Calculated properties

Within r2SCAN + SOC, SrYCuS$_3$ [Cmcm] is found to have a spin-orbit-induced spin splitting in the valence band of 0.00 meV, a valence-band linear Rashba/Dresselhaus spin-splitting coefficient of 0.00 eV Å, a spin-orbit-induced spin splitting in the conduction band of 0.00 meV and a spin-splitting coefficient α$_{CB}$ of 0.00 eV Å.
Rb$_3$Na(SeO$_3$)$_2$ [P$\bar{3}$m1] was studied in r2SCAN, where its energy offset between the first and second valence bands equals 0.01 eV.
NaTlCrO4 [P21/m] was studied in r2SCAN, where its electron effective mass along b equals 3.4 mₑ, its m$_e$* (2° from [100]) equals 4.5 mₑ and its electron effective mass at 2° from c* equals 11 mₑ.
C$_6$H$_{10}$CdCl$_4$N$_2$ [P2$_1$/c] was studied in r2SCAN+rVV10, where its energy above the ground-state hull equals 124 meV per atom, its E$_{coh}$ equals 4.19 eV/atom and its ρ$_{calc}$ equals 2.19 g/cm³.
Pd$_5$AgAu$_4$ [P4/mmm] was studied in r2SCAN, where its elastic modulus c$_{11}$ equals 221 GPa, its elastic modulus c$_{12}$ equals 115 GPa, its elastic modulus c$_{13}$ equals 151 GPa, its elastic modulus c$_{33}$ equals 195 GPa, its elastic modulus c$_{44}$ equals 67.7 GPa and its elastic modulus c$_{66}$ equals 30.0 GPa.
Within r2SCAN, CaPdF$_5$ [C2/c] is found to have a mean Ca Bader volume of 12.0 Å3, a mean Pd Bader volume of 12.4 Å3 and a mean F Bader volume of 16.1 Å3.
Within r2SCAN+rVV10, MgIn$_2$Te$_4$ [P$\bar{4}$2m] is found to have a B$_0$ of 30 GPa.
Mg$_5$Pd$_6$As [Cmmm] was studied in r2SCAN, where its volume-specific absorption cross-section σ$_{abs}$/V of a small sphere in H₂O (400–700 nm) equals 27 μm²/μm³ and its volume-specific absorption cross-section σ$_{abs}$/V of a small sphere in H₂O (700–1350 nm) equals 4.8 μm²/μm³.